r²SCAN+rVV10 run on hydroxylated α-Al2O3(0001) surface bearing 15.3 bridging OH per nm², reaction O-Al(iBu)2* + H2O → O-Al(iBu)(OH)* + isobutane (co-reactant's ligand exchange; following O-H* + Al(iBu)3 → O-Al(iBu)2* + isobutane; the grafted Al is bonded to one O and one OH of the surface), 1.37 nm² surface cell finished: energy of the slab's highest occupied state with respect to vacuum after reaction and desorption of any gaseous byproduct = -5.54 eV, position of the reacted slab's lowest empty electronic state relative to E_vac after release of any product gas = -0.91 eV, post-step minus pre-step surface dipole moment per cell (outward positive, any released gas excluded) = 0.22 e Å
r²SCAN+rVV10 run on NH2/NH-terminated a-Si3N4 (4.3 NH2 nm⁻², 4.3 NH nm⁻²), etch step (*N)SiF3 + HF(g) → *NH + SiF4(g) (HF breaking the last Si-N back bond; once the site has reacted with 2 HF), scission of the 1.67 Å bond at the Si with starting bonds Si-F 1.58, 1.58, 1.58 Å and Si-N 1.67 Å, in-plane cell area 1.16 nm² (remark: one patch of a glass that a learned potential made; one site of one small amorphous model; the surface is metastable, as it has a lower form) finished: highest occupied orbital energy of the initial slab on the absolute vacuum scale = -5.13 eV, pre-reaction lowest unoccupied energy level of the slab with respect to vacuum = -1.17 eV